Computed values

r2SCAN+rVV10 gives the P6/mmm LaGa2 (10-12)/Pnnm RuAs2 (101) interface (remark: this method failed a lab check: work of separation) a work of separation of 2.47 J/m².

r2SCAN+rVV10 gives the P6/mmm ZrB2 (10-11)/Pm-3m YMg (110) interface a work of separation of 2.73 J/m², a shortest distance across of 2.38 Å and a contact potential of 0.39 eV.

r2SCAN+rVV10 predicts that the Na (110)/Ta-ended Ta2B (001) (CuAl2 type) interface has a work of separation of 1.55 J/m², a work of adhesion (at most twice the metal's surface energy) of 0.53 J/m², a contact angle of 0 degrees and a spacing of 2.88 Å.

r2SCAN+rVV10 predicts that the P6_3/mmc MoSe2 (0001)/Pbcm PbO (100) interface has a work of separation of 0.35 J/m², a shortest distance across of 3.70 Å and an interface dipole of 0.21 eV.

r2SCAN+rVV10 predicts that the P-6m2 TaN (10-11)/P-42_1m BaSe3 (101) interface (remark: this method failed a lab check: work of separation) has a work of separation of 3.60 J/m².

r2SCAN+rVV10 gives I4/mcm Ta2B(101) on C2/c Bi2Se3O10(110) (remark: this method failed a lab check: work of separation) a work of separation of 4.06 J/m².

r2SCAN+rVV10 predicts that Fm-3m Ag(111) on C2/c BeP2(110) (remark: this method failed a lab check: work of separation) has a work of separation of 1.08 J/m².

r2SCAN+rVV10 gives the Cu3Au (111)/TiSi2 (010) (C54 structure) interface a work of separation of 2.85 J/m², a work of adhesion (at most twice the metal's surface energy) of 2.85 J/m², a contact angle of 41 degrees and a spacing of 1.51 Å.